DFT results

We ran transition-state theory on HSE06-D3(BJ)//r²SCAN+rVV10 on the reaction O-H* + SiH3(nBu) → O-SiH2(nBu)* + H2 (SiH3(nBu) = butylsilane) on amorphous HfO₂ with 6.7 OH/nm² (supercell area 1.19 nm², p_gas = 10 Pa) (remark: r2SCAN+rVV10 missed its lab check on sticking probabilities; a lower path may exist; one patch of a glass that a learned potential made) and found that its activation energy for reaction out of the adsorbed state from the Arrhenius equation at 250 °C is 1.12 eV, its log10 of the forward rate constant from the adsorbed state (s⁻¹) at 250 °C is 0.1, its lg(k_rev/s⁻¹), T = 250 °C is -6.0 and its log10 of the reactive sticking coefficient at 250 °C is -8.0.
We ran transition-state theory on HSE06-D3(BJ)//r²SCAN+rVV10 on the reaction O-H* + NiCp2 → O-Ni(C5H5)* + CpH (NiCp2 = bis(cyclopentadienyl)nickel) at a full inhibitor layer of (dimethylamino)trimethylsilane (bound by SiMe3(NMe2) + H* → SiC3H9* + C2H7N; 2.8 per nm²) on amorphous SiO₂ with 4.1 OH/nm² (supercell area 1.45 nm², p_gas = 10 Pa) (remark: not checked against measurements; one patch of a glass that a learned potential made; the slab has a lower form; with estimated vibrations) and found that its activation energy for reaction out of the adsorbed state from the Arrhenius equation at 250 °C is 2.73 eV, its log10 of the forward rate constant from the adsorbed state (s⁻¹) at 250 °C is -14.0, its lg(k_rev/s⁻¹), T = 250 °C is 4.3 and its log10 of the reactive sticking coefficient at 250 °C is -25.7.
We ran transition-state theory on r²SCAN+rVV10 on the reaction Ru(EtCp)(NC4H4) → C11H12NRu* + H* (by C-H scission, on the surface's metal atoms; Ru(EtCp)(NC4H4) = (ethylcyclopentadienyl)(pyrrolyl)ruthenium) at a full inhibitor layer of bis(dimethylamino)dimethylsilane (bound by SiMe2(NMe2)2 → SiC4H12N* + C2H6N*; 1.1 per nm²) on clean TiN (100) facet (supercell area 1.78 nm², p_gas = 10 Pa) (remark: not checked against measurements; an unconfirmed saddle; its electronic state is in doubt; with estimated vibrations) and found that its activation energy for reaction out of the adsorbed state from the Arrhenius equation at 250 °C is 1.58 eV, its log10 of the prefactor of the reaction from the adsorbed state in s⁻¹ at 250 °C is 13.1 and its log10 of the forward rate constant from the adsorbed state (s⁻¹) at 250 °C is -2.1.
We ran transition-state theory on optB88-vdW//r²SCAN+rVV10 on the reaction C4H7O2* + H2 → nPrCOOH + H* at a full inhibitor layer of butanoic acid (bound by nPrCOOH + OH* → C4H7O2* + H2O; 4.5 per nm²) on amorphous Al₂O₃ with 7.2 OH/nm² (supercell area 1.11 nm², p_gas = 10 Pa) (remark: r2SCAN+rVV10 missed its lab check on layers' densities and losses; a higher saddle may lie on the way; one patch of a glass that a learned potential made; the reference surface relaxed to a lower form; the slab has a lower form) and found that its activation energy for reaction out of the adsorbed state from the Arrhenius equation at 250 °C is 2.05 eV, its log10 of the forward rate constant from the adsorbed state (s⁻¹) at 250 °C is -8.3, its lg(k_rev/s⁻¹), T = 250 °C is 6.9 and its log10 of the reactive sticking coefficient at 250 °C is -21.8.
When the reaction Hf(MeCp)2Me2 → C14H19Hf* + H* (by C-H scission; Hf(MeCp)2Me2 = dimethylbis(methylcyclopentadienyl)hafnium) at a full inhibitor layer of aniline (bound by aniline → C6H6N* + ½ H2; 2.7 per nm²) on clean W(110) surface (supercell area 1.48 nm², p_gas = 10 Pa) is calculated with transition-state theory on optB88-vdW//r²SCAN+rVV10 (remark: not checked against measurements; with estimated vibrations), the activation energy for reaction out of the adsorbed state from the Arrhenius equation at 250 °C is 1.16 eV, the log10 of the forward rate constant from the adsorbed state (s⁻¹) at 250 °C is 0.2, the lg(k_rev/s⁻¹), T = 250 °C is 6.1 and the log10 of the reactive sticking coefficient at 250 °C is -9.3.
We ran transition-state theory on r²SCAN+rVV10 on the reaction MoO2(acac)* + H2 → MoHO2* + Hacac on amorphous MoO3 with 4.1 OH per nm² (a model of molybdenum's native oxide), carrying the product of O-H* + MoO2(acac)2 → O-MoO2(acac)* + Hacac (supercell area 1.46 nm², p_gas = 10 Pa) (remark: not checked against measurements; from a constrained structure, not a true saddle; one patch of a glass that a learned potential made; the precursor's own reaction is doubtful; with estimated vibrations) and found that its activation energy for reaction out of the adsorbed state from the Arrhenius equation at 250 °C is 1.44 eV, its log10 of the prefactor of the reaction from the adsorbed state in s⁻¹ at 250 °C is 11.3, its log10 of the forward rate constant from the adsorbed state (s⁻¹) at 250 °C is -2.7 and its log10 of the reactive sticking coefficient at 250 °C is -18.0.
We ran transition-state theory on optB88-vdW//r²SCAN+rVV10 on the reaction Ru(EtCp)2 → C14H17Ru* + H* (by C-H scission; Ru(EtCp)2 = bis(ethylcyclopentadienyl)ruthenium) at a full inhibitor layer of (dimethylamino)dimethyl(octyl)silane (bound by SiMe2(nOct)(NMe2) → SiC12H28N* + ½ H2; 1.3 per nm²), less one molecule per cell, on clean Cu(111) surface (supercell area 1.48 nm², p_gas = 10 Pa) (remark: not checked against measurements; with estimated vibrations) and found that its activation energy for reaction out of the adsorbed state from the Arrhenius equation at 250 °C is 1.53 eV, its log10 of the forward rate constant from the adsorbed state (s⁻¹) at 250 °C is -0.8, its lg(k_rev/s⁻¹), T = 250 °C is 2.9 and its log10 of the reactive sticking coefficient at 250 °C is -5.0.
When the reaction Ta(NtBu)(NMe2)3 → C10H26N4Ta* + H* (by C-H scission; Ta(NtBu)(NMe2)3 = (tert-butylimido)tris(dimethylamido)tantalum) at a full inhibitor layer of (dimethylamino)trimethylsilane (bound by SiMe3(NMe2) → SiC5H14N* + ½ H2; 1.9 per nm²) on clean Ru(0001) surface (supercell area 1.57 nm², p_gas = 10 Pa) is calculated with transition-state theory on rev-vdW-DF2//r²SCAN+rVV10 (remark: not checked against measurements; an unconfirmed saddle; the inhibitors move aside, over an unknown barrier; with estimated vibrations), the activation energy for reaction out of the adsorbed state from the Arrhenius equation at 250 °C is 1.32 eV and the log10 of the forward rate constant from the adsorbed state (s⁻¹) at 250 °C is -3.9.
We ran transition-state theory on ωB97M-V//r²SCAN+rVV10 on the reaction C4H7O2* + H2O → nPrCOOH + OH* at a full inhibitor layer of butanoic acid (bound by nPrCOOH + NH2* → C4H7O2* + NH3; 4.3 per nm²) on a-Si₃N₄ with 4.3 NH₂/nm² and 4.3 NH/nm² (supercell area 1.16 nm², p_gas = 10 Pa) (remark: r2SCAN+rVV10 missed its lab check on layers' densities and losses; a higher saddle may lie on the way; a lower path may exist; an unconfirmed saddle; its edge-sharing tetrahedra may be unusually reactive; one patch of a glass that a learned potential made; the slab has a lower form; with estimated vibrations) and found that its activation energy for reaction out of the adsorbed state from the Arrhenius equation at 250 °C is 1.05 eV, its log10 of the forward rate constant from the adsorbed state (s⁻¹) at 250 °C is 4.5, its lg(k_rev/s⁻¹), T = 250 °C is 7.0 and its log10 of the reactive sticking coefficient at 250 °C is -6.4.